formula & case & theory & remark & G(products) − G(reactants) at 25 °C with each gas at 1 bar [eV] & G(products) − G(reactants) at 400 °C with each gas at 1 bar [eV] & G(products) − G(reactants) at 900 °C with each gas at 1 bar [eV] \\
\hline
Na$_2$Si$_2$O$_5$ in the amorphous state & reaction Na-O + HF → Na-F + H-O of one molecule with one Na-O bond, at one 2.2 Å bond picked for a low transition state and for a low product, with the attacked Na bonded to 3 O, and the leaving O to 1 Si and 2 Na at angles of 87° and 145° to the bond & r²SCAN+rVV10 & this method missed its lab check on reaction energies; a learned potential made the glass; other bonds change too; the search is unsure in glasses with a metal; the molecule falls apart with no barrier & -1.59 & -1.09 & -0.45 \\